Simulation summary

formula	space group	method	result
Hf4SiC2As	P-6m2	DFT-HSE06	density of states N(E) averaged over approximately E_F ± 0.2 eV 0.282 states/eV per atom
rhombohedral LuScAsTe	R3m	DFT-PBEsol	density of states N(E) averaged over approximately E_F ± 0.2 eV 0.481 states/eV per atom; mean magnitude of the group velocity on the Fermi surface 3.952 10⁵ m/s; Voigt–Reuss–Hill shear modulus 50.72 GPa; VRH Young's modulus 125.4 GPa; C11 134.3 GPa; C12 46.21 GPa